First-principles data

r²SCAN with HSE06's shift predicts that amorphous Ta64Al36 oxide (remark: a learned potential made the glass) has a computed Tauc band gap of 4.861 eV and a RI at 633 nm of 1.973.
r²SCAN with HSE06's shift gives amorphous Ge₂₁Sb₂₃Te₅₆ (at.%) (remark: a learned potential made the glass; this method failed a lab check: Tauc gap, between like materials) a computed Tauc band gap of 0.504 eV.